We ran r²SCAN on CaRh2GeSi in I4mm, no. 107 and found that its formation energy is -0.96 eV/atom.
We ran r²SCAN on Mg2Hf4CN in P-3m1, no. 164 and found that its states at the Fermi level is 0.45 per eV per atom.
When Cs4Na2BiSb in P-6m2, no. 187 is calculated with r2SCAN+rVV10, the quadrupole coupling size (Sb) is 56.7 MHz and the highest NQR line (Sb) is 17.0 MHz.
We ran r²SCAN on CaRuF5 in P21/c, no. 14 and found that its elastic constant (C46) is 15.8 GPa.